First-principles data

Calculations on Al on Ga's site with added H near the interface of amorphous SiO2 on amorphous InGaZnO4 (6.4 Å into the amorphous InGaZnO4 from interface 1) with r2SCAN (remark: one site in one model; not checked against measurements) yield a passivation reaction energy (negative if exothermic) exchanging atoms with H2 molecules (Fermi level at mid-gap of amorphous InGaZnO4) of -1.56 eV.
Calculations on near-interface Al_In after H addition in a stack of amorphous Al$_{2}$O$_{3}$ on (001)-oriented bixbyite In$_{2}$O$_{3}$ (1.1 Å into the bixbyite In2O3 from interface 1) with HISS (remark: one site in one model; not checked against measurements) yield a passivation reaction energy (negative if exothermic) exchanging atoms with H2 molecules (Fermi level at mid-gap of bixbyite In2O3) of -2.85 eV.
Calculations on V_O–H complex near the a-HfO$_{2}$/a-InGaZn$_{4}$O$_{7}$ interface (0.1 Å into the amorphous InGaZn4O7 from interface 2) with r2SCAN (remark: one site in one model; a lower structure may be missing; the passivant doesn't stay bonded at the defect; includes a wider rearrangement of the stack; its depth differs with its charge; not checked against measurements) yield a passivation reaction energy (negative if exothermic) exchanging atoms with H2 molecules (Fermi level at mid-gap of amorphous InGaZn4O7) of -1.64 eV.
With r2SCAN, we obtain for Hf_Ga + H near the interface of amorphous Al$_{2}$O$_{3}$ on amorphous InGaZnO$_{4}$ (3.8 Å into the amorphous InGaZnO4 from interface 1) (remark: one site in one model; includes a wider rearrangement of the stack; not checked against measurements) a passivation reaction energy (negative if exothermic) exchanging atoms with H2 molecules (Fermi level at mid-gap of amorphous InGaZnO4) of -1.66 eV.
With HISS, we obtain for Al_Ga + H near the interface of amorphous Al$_{2}$O$_{3}$ on amorphous InGa$_{3}$Zn$_{2}$O$_{8}$ (0.3 Å into the amorphous InGa3Zn2O8 from interface 1) (remark: one site in one model; not checked against measurements) a passivation reaction energy (negative if exothermic) exchanging atoms with H2 molecules (Fermi level at mid-gap of amorphous InGa3Zn2O8) of -2.05 eV.
Calculations on V_O–H complex near the a-HfO$_{2}$/a-In$_{3}$GaZn$_{2}$O$_{8}$ interface (1.2 Å into the amorphous In3GaZn2O8 from interface 1) with HSE06 (remark: one site in one model; the defect moves or rebonds away from this site; a lower structure may be missing; the passivant doesn't stay bonded at the defect; not checked against measurements) yield a passivation reaction energy (negative if exothermic) exchanging atoms with H2 molecules (Fermi level at mid-gap of amorphous In3GaZn2O8) of 0.24 eV.
With HSE06, we obtain for Sn_Ga + H near the interface of amorphous HfO$_{2}$ on amorphous InGa$_{3}$Zn$_{2}$O$_{8}$ (6.3 Å into the amorphous InGa3Zn2O8 from interface 1) (remark: one site in one model; not checked against measurements) a passivation reaction energy (negative if exothermic) exchanging atoms with H2 molecules (Fermi level at mid-gap of amorphous InGa3Zn2O8) of -1.82 eV.